Simulation summary

compound & symmetry & case & method & remark & result \\
\hline
tetragonal In2N4ScY & No. 119 & - & DFT (r2SCAN) & doubtful & hole mass (harmonic mean over directions) 0.818 m_e \\
Zr5Ru3 & P4/mmm & -1.5% uniaxial strain along [110] & DFT-PBEsol & - & density of states within about 0.2 eV of the Fermi level 0.701 states/eV per atom; energy relative to the unstrained cell 2.025 meV/atom; uniaxial stress, positive in tension -2.372 GPa \\
monoclinic Ag3InSr2 & No. 8 & - & GAM & - & density of states within about 0.4 eV of the Fermi level 0.569 states/eV per atom \\
LiGe2H3O5 & P1 & - & DFT-PBEsol & - & static dielectric constant 10 \\